β-Si3N4, Cr_Si, neutral charge state, spin moment 2 μB, defect density 1×10²⁰ cm⁻³, orientationally averaged by r²SCAN + T-matrix and Boltzmann transport (remark: this method missed its lab check; leaves out scattering by the defect's spin or reorientation; this method makes the pure crystal's conductivity far too high) → Δ(1/κ) at 300 K 4.5 m K/kW